PBEsol predicts that B1 barium selenide (+1% biaxial strain in the (001) plane) has an arithmetic mean of the Voigt and Reuss shear moduli of 22.13 GPa, a modulus of elasticity (Hill average) of 55.45 GPa, an energy relative to the unstrained structure of 1.968 meV atom⁻¹, an average of the two in-plane principal stresses (tension taken as positive) of 0.965 GPa and a ν (Hill average) of 0.253.
PET-OMAD-S (machine-learned potential) gives BePd2 (I4/mmm) an arithmetic mean of the Voigt and Reuss shear moduli of 71.11 GPa, a modulus of elasticity (Hill average) of 188.9 GPa, a second-order elastic constant C11 of 322.0 GPa, a second-order elastic constant C12 of 102.4 GPa, a second-order elastic constant C13 of 135.4 GPa and a second-order elastic constant C33 of 263.1 GPa.
PBE predicts that zinc-blende AlAs (F-43m) has an arithmetic mean of the Voigt and Reuss shear moduli of 39.88 GPa, a modulus of elasticity (Hill average) of 99.88 GPa, a second-order elastic constant C11 of 104.0 GPa, a second-order elastic constant C12 of 48.87 GPa, a second-order elastic constant C44 of 51.08 GPa and a ν (Hill average) of 0.252. In experiments on it, the shear modulus is 44 GPa, the Young's modulus is 116 GPa, the C11 is 120.2 GPa, the C12 is 57 GPa (zincblende, 298 K), the C44 is 57.2 GPa (zinc blende, 300 K) and the Poisson's ratio is 0.26 (zincblende).
PBEsol gives half-Heusler titanium nickel tin an arithmetic mean of the Voigt and Reuss shear moduli of 74.00 GPa, a modulus of elasticity (Hill average) of 188.3 GPa, a second-order elastic constant C11 of 243.6 GPa, a second-order elastic constant C12 of 84.98 GPa, a second-order elastic constant C44 of 70.66 GPa and a maximum phonon frequency at Γ (simulation cell) of 265.6 cm⁻¹. When it is measured, the shear modulus is 67.5 GPa (half-Heusler, isotropic polycrystal, printed as c44, RUS) and the Young's modulus is 171.6 GPa (half-Heusler, polycrystal, RUS).
BLYP gives KYO2 (R-3m) (on the lattice of KLaO2) an arithmetic mean of the Voigt and Reuss shear moduli of 32.03 GPa, a modulus of elasticity (Hill average) of 75.22 GPa, a second-order elastic constant C11 of 110.1 GPa, a second-order elastic constant C12 of 21.94 GPa and a second-order elastic constant C13 of 3.56 GPa.
PBEsol gives ZnCdO2 (P4/mmm) an arithmetic mean of the Voigt and Reuss shear moduli of 54.48 GPa, a modulus of elasticity (Hill average) of 146.8 GPa, a maximum phonon frequency at Γ (simulation cell) of 477.7 cm⁻¹, a ν (Hill average) of 0.348, a polycrystalline longitudinal elastic wave velocity vl of 5.576 km s⁻¹ and an isotropic aggregate VS of 2.694 km s⁻¹.
PET-OMat-S (machine-learned potential) gives PdAgSn2 (P-3m1) an arithmetic mean of the Voigt and Reuss shear moduli of 13.20 GPa, a modulus of elasticity (Hill average) of 37.08 GPa, a second-order elastic constant C11 of 70.04 GPa, a second-order elastic constant C12 of 58.20 GPa, a second-order elastic constant C13 of 58.97 GPa and a second-order elastic constant C33 of 94.93 GPa.
PET-OMAD-S (machine-learned potential) gives LuTi3N4 (Pm-3m) an arithmetic mean of the Voigt and Reuss shear moduli of 160.4 GPa, a modulus of elasticity (Hill average) of 393.4 GPa, a maximum phonon frequency at Γ (simulation cell) of 648.6 cm⁻¹, a mixing energy relative to LuN and TiN in the Fm-3m structure of 106.1 meV atom⁻¹, a ν (Hill average) of 0.226 and a polycrystalline longitudinal elastic wave velocity vl of 7.690 km s⁻¹.